{"formula": "additional rhodium atom in the amorphous SnO₂ matrix", "case": "in the +3 charge state, mean over the most stable site of each cell", "xc": "DFT (r2SCAN)", "remark": "this method missed its lab check; a learned potential made the glass; charge or spin leaves the guest in some cells", "minimum interatomic distance to Rh [Å]": 1.93}
{"formula": "additional rhodium atom in the amorphous LaAlO₃ matrix", "case": "in the +1 charge state, mean over the most stable site of each cell", "xc": "DFT (r2SCAN)", "remark": "this method missed its lab check; a learned potential made the glass", "minimum interatomic distance to Rh [Å]": 2.04}
{"formula": "additional rhodium atom in the amorphous Ga₂O₃ matrix", "case": "in the +1 charge state, mean over the most stable site of each cell", "xc": "DFT (r2SCAN)", "remark": "this method missed its lab check; a learned potential made the glass", "minimum interatomic distance to Rh [Å]": 1.97}
{"formula": "additional rhodium atom in the amorphous CaMgSi₂O₆ matrix", "case": "in the +3 charge state, mean over the most stable site of each cell", "xc": "DFT (r2SCAN)", "remark": "this method missed its lab check; a learned potential made the glass", "minimum interatomic distance to Rh [Å]": 2.02}